DFT results

crystal, symmetry, system, theory, remark, result
cubic La2BaO4, Fd-3m, "Nd_La defect, 1/8 substitution", PBEsol, -, net magnetic moment of the simulation cell (spin only) 3 μ_B; largest local spin magnetic moment μ_spin 2.872 μ_B
rhombohedral AgPt3Ca4, R-3m, -, vdW-DF2, -, calculated electronic band gap 0.00 eV
MnFeS3, P21/m, "(010) surface, 9.7 Å film", PBEsol, doubtful, calculated electronic band gap 0.00 eV
trigonal ordered In0.625Ga0.375Se0.625S0.375, P3m1, "Sb_S defect (site 1 of 3), 1/9 substitution", r2SCAN+D3(BJ), -, net magnetic moment of the simulation cell (spin only) 1 μ_B; largest local spin magnetic moment μ_spin 0.238 μ_B
tetragonal Ru3TaSi2, P4/mmm, "(101) facet, 11.1 Å thick film", r2SCAN, -, surface formation energy 2.67 J/m^2
rhombohedral SnBi2PbO6, R-3, "neutral Sn_Bi defect, 40-site supercell, all Δμ = 0 relative to the elemental phases", PBEsol, "doubtful: the cells may differ in a second way, such as a distortion that only some of them made, so their differences needn't come from the stated change", E_f 0.35 eV
Pd3Au2Al, Cmmm, "Zn substituting for Pd (13-fold site), 5.56% Zn", r2SCAN+SOC, -, "near-Fermi-level density of states (DOS, window half-width ≈ 0.4 eV) 0.291 states/eV per atom"
BaLa2Zn3, P4/mmm, "(110) surface, 5.3 Å film", HSE06, doubtful: it includes the strain energy of another functional's geometry, surface formation energy 0.70 J/m^2
orthorhombic Na2CsAs, Pmmn, "Li_Na defect, 1/16 substitution", SCAN+rVV10, doubtful: it includes the strain energy of another functional's geometry, substitution energy E_sub -0.22 eV
Ga2PdRu, -, "thin (110)-oriented layer, slab thickness of about 9 Å", HISS, -, calculated electronic band gap 0.00 eV
hexagonal Al3Ir2La, P6/mmm, -, TPSS, -, "near-Fermi-level density of states (DOS, window half-width ≈ 0.4 eV) 0.589 states/eV per atom"
Ga6Se5S, -, nanosheet, LDA, doubtful, IP 5.92 eV
orthorhombic RuPuB4, Cmmm, -, r2SCAN, not the ground state, "near-Fermi-level density of states (DOS, window half-width ≈ 0.4 eV) 0.408 states/eV per atom; spin polarization around the Fermi energy 49.53 %; largest local spin magnetic moment μ_spin 4.681 μ_B"
InAl3Sb4, Cm, "(010) surface, 8.9 Å film", HSE06, -, IP 5.20 eV
tetragonal HgTl2SiTe4, I-42m, "(001) facet, 10.5 Å thick film", HSE06, -, calculated electronic band gap 0.00 eV
tetragonal Ta3Zr2C5, I4/mmm, -, optB86b-vdW, -, "near-Fermi-level density of states (DOS, window half-width ≈ 0.2 eV) 0.311 states/eV per atom"
rhombohedral BiMoF6, R-3, -, optB88-vdW, -, largest local spin magnetic moment μ_spin 2.598 μ_B
tetragonal GaCuPt2, P4/mmm, "Au_Pt defect, Au doping level: 6.25%", r2SCAN, -, cell parameter a 3.969 Å; cell parameter along the c axis 3.565 Å; average of the 12 shortest interatomic distances from the doping site 2.740 Å; ΔV_atom/V_atom 0.591 %
cubic PtEuGe, P213, "(001) facet, 6.5 Å thick film", PBEsol, "doubtful: the cells may differ in a second way, such as a distortion that only some of them made, so their differences needn't come from the stated change", nearest-neighbor distance averaged over all atoms 2.551 Å; z_max − z_min of the slab's atomic positions 5.996 Å
HfCrAl6, P4/mmm, "neutral Cr-on-Hf antisite, 32-atom cell", r2SCAN, -, "near-Fermi-level density of states (DOS, window half-width ≈ 0.4 eV) 0.349 states/eV per atom; spin polarization around the Fermi energy -12.45 %; net magnetic moment of the simulation cell (spin only) 11.28 μ_B; largest local spin magnetic moment μ_spin 2.844 μ_B"
triclinic ordered In0.625Ga0.375As0.5Sb0.5, P1, "neutral As_Ga defect (site 2 of 3), 32-atom supercell", vdW-DF3-opt2, -, calculated ε(lowest unoccupied) − ε(highest occupied) 0.000 eV
orthorhombic BaAsF, Cmcm, "(001) facet, 8.7 Å thick film", r2SCAN, doubtful, "near-Fermi-level density of states (DOS, window half-width ≈ 0.2 eV) 0.277 states/eV per atom"
monoclinic Sc2Ba3Sb4, C2/m, "neutral V_Ba defect (12-fold site), 36-atom supercell", r2SCAN, -, "avg. 1NN radial relaxation around the defect (+ outward, − inward) -0.044 Å; maximum atomic displacement in the host lattice 0.265 Å"
tetragonal ordered CdSe0.8Te0.2, I-4, "(100) facet, 14.6 Å thick film", PBEsol, -, electron affinity (EA) 4.81 eV